First-principles data

Crystal & Symmetry & Case & observed & Theory & Remark & Result \\
\hline
LaNi$_2$Ge$_2$ & I4/mmm & - & - & PBEsol & - & N(E) within ~0.2 eV of E$_F$ 0.795 states/eV per atom \\
Ta$_2$PdS$_6$ & C2/m & two-dimensional structure, number of layers: 1 & - & PBE+D3(BJ) & - & average nearest-neighbor distance 2.404 Å; thickness between the outermost atoms 3.669 Å; a 3.250 Å; cell length b 18.11 Å \\
Bi$_2$Te$_3$ & R-3m & two-dimensional structure, layer count 3 & Bi2Te3 (R-3m): ionisation energy 5.3 eV (photoemission threshold) & vdW-DF-cx & - & VBM depth below vacuum 4.91 eV \\
HfTiS$_4$ & Pc & (010) facet, 12.4-Å-thick slab & - & PBE & - & surface formation energy 0.74 J/m² \\
Hf5C2N3 & R-3m & - & - & PBEsol & doubtful: it includes the strain energy of another functional's geometry & enthalpy of formation -1.77 eV/atom \\
W$_4$Ag & Fmmm & (010) facet, 4.5-Å-thick slab & - & PET-OMat-S (machine-learned potential) & - & surface formation energy 2.29 J/m² \\
Al$_5$PAs$_3$Sb & Imm2 & (010) facet, 8.2-Å-thick slab & - & PBE+D3(BJ) & - & VBM depth below vacuum 4.90 eV \\
In2PSb & R3m & - & - & PW91 & without LO-TO splitting & highest-frequency Γ mode without LO–TO splitting 284 1/cm \\